First-principles data

When Ga substituting for Sn (site 2 of 2) in TiSn2S3Se3 (P3m1) (1 in 8) is calculated with r²SCAN+D3(BJ) (remark: doubtful: it includes the strain energy of another functional's geometry), the energy of substitution is 0.5 eV.
We ran AM05 on ordered Ta<sub>0.5</sub>Nb<sub>0.5</sub>N (P-6, no. 174) and found that its density of electronic states g(E) within roughly 0.4 eV on either side of the Fermi level is 0.125 states/eV per atom.
We ran DFT-r2SCAN on a NiPdSi<sub>2</sub>(010) slab (Pmc2<sub>1</sub>, no. 26) (d<sub>slab</sub> = 5.8 Å) (remark: doubtful: it includes the strain energy of another functional's geometry) and found that its E<sub>surf</sub> is 1.8 J/m².
We ran DFT-PBEsol on the point defect Hf<sub>In</sub> in Ga<sub>5</sub>In<sub>2</sub>P<sub>7</sub> (Imm2, no. 44) (on 1 of 4 sublattice sites) (remark: doubtful: the moment doesn't fit the electron count, so bands are partly filled on this k-mesh) and found that its total magnetic moment per cell is 0.556 Bohr magnetons and its largest local magnetic moment (spin contribution) is 0.133 Bohr magnetons.
We ran DFT-r2SCAN on the point defect Hf<sub>Zr</sub> in CoTiZrSi<sub>2</sub> (I-4m2, no. 119) (on 1 of 5 sublattice sites) and found that its density of electronic states g(E) within roughly 0.4 eV on either side of the Fermi level is 0.581 states/eV per atom, its spin polarization near the Fermi level is 36.94 %, its total magnetic moment per cell is 8.09 Bohr magnetons and its largest local magnetic moment (spin contribution) is 1.192 Bohr magnetons.
We ran DFT-PBE on the neutral point defect Cu<sub>i</sub> in ordered Cd<sub>0.5</sub>Zn<sub>0.5</sub>O (Pmn2<sub>1</sub>, no. 31) (32 atoms per supercell, pure elements as reference) (remark: doubtful: it includes the strain energy of another functional's geometry) and found that its formation energy E<sub>f</sub> is 2.4 eV.
In experiments on Zn3Mn (α), the ordered moment is 2.5 μB (for Mn, neutron diffraction). We ran DFT-PBE on Zn<sub>3</sub>Mn (P6<sub>3</sub>/mmc, no. 194) and found that its density of electronic states g(E) within roughly 0.2 eV on either side of the Fermi level is 0.435 states/eV per atom, its spin polarization near the Fermi level is -23.81 % and its largest local magnetic moment (spin contribution) is 3.257 Bohr magnetons.
When Cu replacing Mg (Cu(Mg)) (next to 2 As and 3 Br) in hexagonal Mg4AsBr3Cl2 (P-62m) (doped with 25% copper) is calculated with TASK (remark: doubtful), the total magnetic moment per cell is 0.200 Bohr magnetons and the largest local magnetic moment (spin contribution) is 0.063 Bohr magnetons.
When an ordered PbS<sub>0.8</sub>Te<sub>0.2</sub>(010) slab (C2/m, no. 12) (d<sub>slab</sub> = 4.3 Å) is calculated with DFT-PBE, the E<sub>vac</sub> − E<sub>CBM</sub> is 3.2 eV.
In experiments on Cr (Im-3m), a = 2.885 Å (annealed, X-ray diffraction) and the density is 7.19 g/cm³ (at STP). When Cr (Im-3m) is calculated with DFT-PBE (remark: doubtful), the lattice parameter a is 2.848 Å, the mass per unit volume is 7.471 g cm⁻³, the average nearest-neighbour interatomic distance is 2.467 Å and the average distance from Cr to its 8 nearest neighbors is 2.467 Å.
When the (11-20) surface of MgCdSSe (P3m1) (6.2 Å film) is calculated with MS2 (remark: doubtful: it includes the strain energy of another functional's geometry), the E<sub>surf</sub> is 0.4 J/m².
When the point defect Nb<sub>Ti</sub> in 1T-TiSe<sub>2</sub> (P-3m1, no. 164) (biaxial ε<sub>∥</sub> = -3.6% on (0001), doping level 1/9) is calculated with PBE+D3(BJ), the lattice parameter a is 3.357 Å, the lattice parameter c is 6.029 Å, the mean dopant–neighbour distance over the 6 closest atoms is 2.563 Å and the relative change in volume per atom is 0.496 %.